InScN<sub>2</sub> in C2/m (applied [001]–[010] shear of +0.75%) was studied in DFT-PBEsol, where its total (electronic + ionic) dielectric constant equals 46.8. Within DFT (LDA), Zr<sub>2</sub>CN in P4/mmm (uniaxial strain ∥ [100]: +0.75%) (remark: doubtful: it includes the strain energy of another functional's geometry) is found to have an energy difference ΔE with respect to the unstrained lattice of 2.239 meV per atom. Cr6WO12 in R-3 was studied in DFT-r2SCAN, where its largest atomic spin magnetic moment equals 2.920 Bohr magnetons. InGaSSe in P-6m2 was studied in PBE+D3(BJ), where its lowest zone-center optical phonon frequency (negative if imaginary) equals 15.67 cm^-1. Within SevenNet-l3i5 (machine-learned potential), NiCoMoSi<sub>6</sub> in I4mm is found to have a c<sub>44</sub> of 71.88 GPa, a ν<sub>H</sub> of 0.388, a longitudinal sound velocity v<sub>l</sub> (polycrystalline) of 6.714 km s⁻¹, a transverse sound velocity v<sub>t</sub> of the polycrystalline aggregate of 2.870 km s⁻¹ and a Θ<sub>D</sub> (elastic) of 400.4 K. Ti<sub>2</sub>CoMnO<sub>6</sub> in R3 was studied in DFT-PBE, where its magnetic moment equals 0.20 Bohr magnetons per atom. S in P3<sub>1</sub>21 was studied in PW91 (remark: doubtful: it relaxed to a cell whose proportions differ from the given one's by over 8%), where its lowest zone-center optical phonon frequency (negative if imaginary) equals 95.90 cm^-1. TiGeO<sub>4</sub> in Cmmm (lattice parameters set to HfGeO<sub>4</sub> values) was studied in GW (G0W0@PBEsol), where its calculated smallest valence-to-conduction band gap at the same k-point equals 2.299 eV. Al<sub>2</sub>GaScP<sub>4</sub> in P4/mmm was studied in DFT-PBE, where its N(E) within ~0.2 eV of E<sub>F</sub> equals 0.278 states/eV per atom. AgCoCa<sub>2</sub> in P4/mmm (-2% isotropic strain within the (001) plane) was studied in DFT-PBEsol (remark: doubtful), where its N(E) within ~0.2 eV of E<sub>F</sub> equals 0.736 states/eV per atom and its spin polarization ratio near the Fermi energy equals -30.41 %. Al<sub>3</sub>AuCo in P3m1 was studied in DFT (LDA), where its N(E) within ~0.2 eV of E<sub>F</sub> equals 0.228 states/eV per atom. Within PET-OMat-S (machine-learned potential), Mn<sub>2</sub>PBr in Cm (uniaxial strain ∥ [100]: +1%) (remark: doubtful: it relaxed to a cell whose proportions differ from the given one's by over 8%) is found to have an average volume per atom of 18.0 Å3/atom. Within DFT-PBEsol, Al<sub>2</sub>InSb<sub>3</sub> in P3m1 (+1% strain along the [0001] axis, no transverse cell relaxation) is found to have a mean nearest-neighbour (NN) spacing of 2.702 Å, a minimum first-shell distance around Sb of 2.674 Å and a largest Sb–ligand distance in the first coordination shell of 2.831 Å. Within DFT-PBEsol, Mg<sub>4</sub>SSe<sub>3</sub> in Cm (46% unlike-species pairs, Cm ordering) is found to have a ΔH<sub>f</sub> of -1.27 eV/atom. Within DFT (LDA), AlGaMn<sub>2</sub>Ge<sub>2</sub> in P4mm (remark: doubtful: it includes the strain energy of another functional's geometry) is found to have a ΔH<sub>f</sub> of -0.16 eV/atom. CuTe in P63/mmc was studied in DFT-PBEsol, where its N(E) within ~0.4 eV of E<sub>F</sub> equals 0.327 states/eV per atom.